Simulation summary

* a-InGaZnO4 (cooling rate 3 K/ps), O atom (bonded to 1 In, 1 Ga and 2 Zn; 3.12 Å from the defect) at an O vacancy holding one H (charge -1; as H on metal; the missing O was bonded to 1 In, 1 Ga and 2 Zn; nearest metals Zn at 1.3 Å, Ga at 1.9 Å, Zn at 1.9 Å, In at 2.6 Å and Ga at 3.2 Å): DFT-r2SCAN (remark: not checked against measurements; a learned potential made the glass; it may ionize in a larger cell; metals trap two of the electrons, and in HSE06 such forms are almost never as stable as charge +1; without the cell's charged background, about 0.2 eV higher per unit of positive charge; with the core hole its sign may differ) O 1s binding energy shift without final-state effects, relative to the O average in the defect-free film 0.21 eV, O 1s binding energy shift in the initial-state approximation, relative to the same atom without the defect 0.24 eV
* Al_Zn-doped Zn2SnO4 (P4122) at 6.25% site fraction, 1.5×10²¹ Al/cm³, periodic array of neutral dopants, site beside 6 O, at the undoped r2SCAN lattice, site symmetry 2: DFT-r2SCAN (remark: the same calculation in HSE06 missed its lab check) change in the electron optical mass on including SOC (rigid bands of the undoped host filled with as many electrons) 0.0 %
* AlN, Al-site Be adjacent to a N vacancy (Be_{Al}–V_{N}), charge +2, Cs symmetry, atom: the defect's Be, with 3 N as neighbours: PBEsol at r2SCAN's lattice Einstein wavenumber ν̃_E in the stiffest direction with the remaining atoms held fixed (supercell of 72 sites, one k-point) 704 cm⁻¹
* monoclinic O2Zr, Zr-site Sr (Sr_{Zr}), spin state with total moment 0 μB for defect charge 0 and 1 μB for defect charge -1, metastable form of the defect at charge 0: DD-r2SCAN (remark: a lower electronic state was found; one charge is never the lowest (negative U); from an extrapolated curve; such barriers missed their lab check, and real ones can be far lower) electron capture barrier E_b (classical, CCD, initial charge state q = 0) 0.00 eV, Marcus barrier height for electron trapping at the defect with charge 0 0.12 eV
* substitutional Cl at the O site in a-InGaZnO with In:Ga:Zn = 5:1:6, avg. over sites: DD-PBE0 (remark: a learned potential made the glass; not checked against measurements; a lower hop is often missed; one hop doesn't show how mobile it is; the sites that gave a value needn't be typical) minimum Cl jump barrier, charge state +1 1.53 eV
* amorphous In-Zn oxide (In:Zn = 5:1), In atom (bonded to 5 O; 3.72 Å from the defect) at interstitial H (charge -1; as H on metal; nearest metals In at 1.9 Å, In at 1.9 Å, In at 2.3 Å, In at 3.0 Å and Zn at 3.6 Å): HSE06 on r2SCAN geometries (remark: such values missed their lab check, which had only other elements; a learned potential made the glass; usually not the lowest form at this charge) ¹¹⁵In quadrupolar coupling constant C_Q 149 MHz
* t-Hf0.5Zr0.5O2:Li (P42/nmc) with 6.25% Li on the cation sublattice and 4.69% charge-compensating V_O on the O sublattice, unstressed, disorder represented by a single Hf15Zr15Li2O61 quasirandom cell: DFT-r2SCAN (remark: not checked against measurements; the tetragonal cell is distorted, and is tetragonal only on average; nearer to cubic than to tetragonal) calculated band-gap energy (counting any defect levels) 4.4 eV
* fluorinated (-111)-oriented slab of monoclinic HfO2 with 18.3 × 10¹⁴ fluorine atoms per cm², reaction Hf(SCH3)3* + F* + CH3SH(g) → Hf(SCH3)4* + HF(g) at a top Hf atom (originally bonded to 6 F; already out on the surface, 6.3 Å from its lattice site), after surface restructuring, in a cell of 1.31 nm²: r2SCAN+rVV10 (remark: not checked against measurements; includes a rearrangement of the surface; the surface has many rebuilt forms, and lower ones may exist; the surface is metastable, as it has a lower form) reaction energy ΔE for taking up the ligand 0.79 eV
* clean Ge(100)-p(2×2) surface with asymmetric dimers, intact adsorbed dicobalt hexacarbonyl tert-butylacetylene, adsorbate coverage of 0.78 per nm²: r2SCAN on r2SCAN+rVV10 geometries (remark: partly dissociated, with a bond stretched by over 18%) change in the vacuum energy level from the adsorbate-free to the adsorbate-covered surface 0.09 eV
* cubic AlRh (Pm-3m, No. 221), vacancy-mediated Ca diffusion, Al-site species + V_Al pair, chemical-potential range cut off by elemental precipitation or spontaneous vacancies, stability against other compounds not imposed: DFT-r2SCAN (remark: this method missed its lab check; an upper bound; diffusion in real samples may be far faster) Q with thermal equilibrium vacancies (Rh-rich limit) 2.08 eV, Q with thermal equilibrium vacancies (Al-rich limit) 3.87 eV
* zinc-blende Si0.5Ge0.5 (F-43m, No. 216), Si-site Fe (Fe_{Si}), an ordered alloy, charge -1, spin 5/2, about Td symmetry, nucleus: Si with 4 Ge at 2.39 to 2.40 Å, 3.93 Å from the atom with the most spin, mean of 12 alike: DD-PBE0 on HSE06 geometries (remark: the ground state is unsure; the isotropic part lacks core polarization) isotropic HFCC of ²⁹Si -4.73 MHz, anisotropic HF interaction constant b for ²⁹Si (defined by A∥ = a + 2b) -0.81 MHz
* amorphous gallium-zinc oxide (1:5 Ga:Zn), O atom (neighbours Ga at 1.87 Å (which has 4 O), Zn at 1.91 Å (3 O), Zn at 2.07 Å (4 O), Zn at 2.10 Å (4 O); 2.84 Å from the defect) at an O vacancy (charge +2; the missing O was bonded to 4 Zn; nearest metals Zn at 1.9 Å, Zn at 2.4 Å, Zn at 2.7 Å, Zn at 2.8 Å and Ga at 3.1 Å), broadening = 1 eV, energy calibrated to expt. ZnO peak: r2SCAN with half a core hole (remark: such values missed their lab check; a learned potential made the glass; includes a lasting rearrangement of the glass) O K-edge absorption onset at a cross section of 0.25 Mb 531.73 eV, E_centroid (O K-edge XAS, 528–548 eV) 538.97 eV, energy position E_max of the only O K-edge XAS maximum 537.4 eV
* V_O+SH near the interface of amorphous Al2O3 on amorphous InGaZnO4, at a depth of 0.2 Å in amorphous InGaZnO4 from interface 1: DFT-r2SCAN (remark: one site in one model; the passivant doesn't stay bonded at the defect; this method missed its lab check) O-H bond length, charge state +5 0.997 Å, harmonic wavenumber of the O-H stretching vibration for charge state +5 3078 cm⁻¹, fundamental O-H stretch frequency (anharmonic), charge state +5 2690 cm⁻¹, O-D stretch frequency in the harmonic approximation, charge state +5 2240 cm⁻¹, anharmonic ν(O-D), q = +5 2040 cm⁻¹
* gaseous MgCp2(NH3), name: amminebis(cyclopentadienyl)magnesium: ωB97M-V without VV10//ωB97X-D3(BJ) (remark: not checked against measurements) mean static electronic polarizability ⟨α⟩ 20.2 Å³
* perovskite SrZrO3:Zn (1 Zn_Sr per 8 f.u.), unstressed, Pm symmetry, axes ordered a ≤ b ≤ c (pseudocubic): DFT (LDA) (remark: not checked against measurements; includes local shifts around the defects) mean polar displacement Δ_Zr along a 0.026 Å, mean polar off-centring of zirconium along the b axis 0.000 Å, site-averaged Zr polar displacement δ_c 0.063 Å, ionic polarisation (point-charge model, formal valences) 15.6 μC cm⁻²
* reactant-side complex (gas-phase ligand exchange, SiF(CH3)3 + Al(CH3)3 → Si(CH3)4 + Al(CH3)2F), calculated as a singlet: PW6B95-D3(BJ)//ωB97X-D3(BJ) (remark: not checked against measurements) enthalpy at 298 K with respect to the infinitely separated reactants -51.5 kJ mol⁻¹
* Si–O bond cleavage in Si(OH)2F-OSi(OH)3 (a cluster model of SiO2) by HF in aqueous solution, 1 extra explicit H2O, 1 M etchant, associative mechanism: DLPNO-CCSD(T)/CBS//B3LYP-D4 plus ωB97M-V/SMD solvation (remark: this method missed its lab check) overall free-energy barrier ΔG‡ (25 °C, largest climb from the reactants or any earlier minimum) 63.0 kJ mol⁻¹, log10 of the pseudo-first-order Eyring rate constant per bond in s⁻¹ at 25 °C and 1 mol/L etchant 1.7
* the first intermediate in the aqueous cleavage of the Si-N bond of Si(NHSiH3)F2-NHSiH3 (a cluster model of silicon nitride) by OH⁻ with N(CH3)4⁺, 3 further explicit waters, etchant at 1 mol/L, its parts already together, associative path; at this point: adduct: B3LYP-D4/C-PCM Si–N(leaving group) distance 1.755 Å, internuclear separation R(Si–O) of the new bond 1.695 Å, ∠(new ligand–central atom–leaving group) 118 deg
* orthorhombic RhSi (Pnma, No. 62), free-standing (010) slab, 0.93 nm thick,, 6 atomic layers thick, [100] transport direction, T = 300 K: PBEsol + non-self-consistent spin-orbit coupling on rescaled r2SCAN geometries (remark: not checked against measurements) ballistic conductance per width G/W at -0.2 eV relative to the Fermi level 2.67 G₀/nm, ballistic conductance per width G/W at -0.1 eV relative to the Fermi level 2.30 G₀/nm, ballistic conductance per width G/W at +0.1 eV relative to the Fermi level 3.21 G₀/nm, ballistic conductance per width G/W at +0.2 eV relative to the Fermi level 3.42 G₀/nm
* polar orthorhombic Pca2_1 phase of ZrO2 with 12.5% of its cations replaced by Al clustered on neighbouring sites and 3.12% of its O sites vacant for charge compensation, crossing pathway (O through the cation planes, via Pbcm), uniform ferroelectric switching in a Zr28Al4O62 supercell at zero stress: DFT-r2SCAN (remark: not checked against measurements) activation barrier for ferroelectric switching 147.5 meV per formula unit, ΔE(reversed − initial), same dopant site occupancy 0.9 meV per formula unit, P_s along c (ΔP/2) 83.3 μC cm⁻²
* diffusion of the pair of substitutional S and a vacancy on Al sites along the Σ5 (310)[001] symmetric tilt grain boundary in CsCl-type IrAl: RPBE (remark: not checked against measurements; a path might leave an antisite behind) [1-30] migration barrier 4.32 eV, lowest-direction migration energy relative to bulk -0.25 eV, migration barrier in the easiest direction minus the bulk's, plus the segregation energy -2.13 eV
* reaction AlF* + H* → Al* + HF* on Al-terminated D023-ZrAl3(110): rev-vdW-DF2 (remark: this method missed its lab check; a lower path, on which other bonds change too, may exist) activation energy relative to the separately adsorbed reactants 2.07 eV
* regular Ga-O bond near the interface of HfO2-covered GaN(0001), 0.0 Å into the GaN from interface 1, the Ga face, (0001), of GaN against HfO2, total charge 0, reaction: among the atoms of Ga-O + H2, a step that breaks O-Hf, O-Hf, Hf-O, Hf-O, Hf-H, Hf-O, O-Hf and H-H and forms O-H, O-Hf, Hf-O, O-Hf, Hf-O, Hf-O, Hf-H and Hf-O: RPBE (remark: one path at one site in one model; a more direct path may be much lower; may include a change elsewhere in the stack; the top is that of the reactants' approach, before the bond breaks; not checked against measurements) apparent activation energy relative to the separated neutral site and gas-phase H2 1.53 eV
* the Mo vacancy on Mo/Si-terminated C11b MoSi2(103), ideal cut: DFT-PBEsol (remark: the same calculation in r2SCAN missed its lab check on pure metals' adatoms; uses lower magnetic states in which it wasn't relaxed; this ideal face wouldn't be stable in equilibrium) energy barrier to migration parallel to [010] 2.57 eV, migration barrier along [010] relative to the lowest metastable state on the path 1.83 eV
* the third transition state in the aqueous cleavage of the Si-N bond of Si(OSiH3)2(NH2)-NHSiH3 (a cluster model of silicon oxynitride) by two HF, 3 further explicit waters, etchant at 1 mol/L, its parts already together, associative path; at this point: Si-F forms: ωB97M-V/SMD//B3LYP-D4 Wiberg index of the scissile Si–N bond to the leaving group 0.48, IAO charge on the central Si atom 1.88 e, q_IAO(leaving N) -0.94 e, Wiberg index of the developing Si···F bond 0.08
* H_i defect in amorphous In-Mg oxide, cation ratio In:Mg = 5:1, S2 (145-atom structural model): r2SCAN + transition-state theory (remark: a learned potential made the glass; the activation energy is too high, to judge by measurements on In-Ga-Zn oxides) log D (base 10, D in cm²/s) for the +1 charge state at 100 °C -20.8, log D (base 10, D in cm²/s) for the +1 charge state at 200 °C -16.6, log D (base 10, D in cm²/s) for the +1 charge state at 300 °C -13.9, log D (base 10, D in cm²/s) for the +1 charge state at 400 °C -11.9
* amorphous gallium-zinc oxide (1:2 Ga:Zn), O atom (bonded to 2 Ga and 1 Zn at 1.80 to 2.01 Å), pristine, quenched model 4: LAK on r2SCAN geometries (remark: such values missed their lab check; a learned potential made the glass; the sign means little, as η is near 1) ¹⁷O quadrupole coupling constant (C_Q) -4.44 MHz
* AsGa, Ga-site Ti (Ti_{Ga}), q = -1, spin state 2S = 2: DFT-HSE06 (remark: from a small supercell, whose images affect the defect strongly) interatomic separation r(Ti-As) for the 4 As atoms closest to Ti 2.53 Å, harmonic titanium–arsenic stretch constant for the 4 closest arsenic atoms 6.8 eV/Å²
* trigonal CTa2 (P-3m1, No. 164), migration of the vanadium interstitial: optB86b-vdW on r2SCAN geometries (remark: not checked against measurements) E_m in the (001) plane 2.79 eV, E_m (3D), upper bound 4.11 eV, solution energy at the highest saddle point, relative to bulk V 8.17 eV
* FeAl (Pm-3m), in shear on (112) along [-1-11], other stresses relaxed: DFT-r2SCAN (remark: a lower, probably false magnetic state was set aside; run without spin, though a magnetic state lies lower at the highest stress; past the first instability in r2SCAN) normal strain ε_n across the shear plane at γ = 10.5% 1.9 %, normal strain ε_n across the shear plane at γ = 14% 2.6 %, normal strain ε_n across the shear plane at γ = 17.5% 3.3 %, normal strain ε_n across the shear plane at γ = 21% 3.9 %, normal strain ε_n across the shear plane at γ = 24.5% 4.5 %, normal strain ε_n across the shear plane at γ = 25.6% 4.6 %
* a-In–Ga–Zn–O with cation ratio In:Ga:Zn = 10:1:1, O atom (bonded to 3 In and 1 Ga; 2.75 Å from the defect) at an O vacancy holding one H (charge +1; as H on metal; the missing O was bonded to 2 Ga and 1 Zn; nearest metals Ga at 1.8 Å, Zn at 1.9 Å, Ga at 2.8 Å, Ga at 3.2 Å and In at 3.5 Å): DFT-r2SCAN (remark: such values missed their lab check; a learned potential made the glass) ¹⁷O quadrupole coupling constant (C_Q) -2.64 MHz, electric field gradient asymmetry parameter 0.45
* H-covered Si(110) with one adatom bound to each topmost Si, etch step (*Si)(*SiH)2Si• + CH2F2(g) → (*Si)(*SiH)2SiF + CH2F(g) (the dangling bond taking F from CH2F2), simulation box with 1.25 nm² in-plane area: transition-state theory on HSE06-D3(BJ)//r2SCAN+rVV10 with a CCSD(T) cluster correction (remark: this method missed its lab check on barriers; semilocal DFT tends to lower or remove radicals' barriers) log₁₀ of the barrier-crossing rate (s⁻¹ per free site) from the gas phase at 25 °C and 1 Torr -18.5, log₁₀ of the barrier-crossing rate (s⁻¹ per free site) from the gas phase at 250 °C and 1 Torr -9.3, log₁₀ of the barrier-crossing rate (s⁻¹ per free site) from the gas phase at 600 °C and 1 Torr -4.1, log10 of the forward rate constant (s⁻¹) at 25 °C, starting from the adsorbed reactant -10.1